Computed values

At the r2SCAN+D3(BJ) level, a (001)-oriented B1 CsCl surface (10.4-Å-thick slab) shows an electron affinity of 0.7 eV.
At the SevenNet-l3i5 (machine-learned potential) level, a neutral Ga-on-Te antisite in a sheet of InGaSeTe (36-atom cell, from the pure elements) shows a formation energy of 1.4 eV.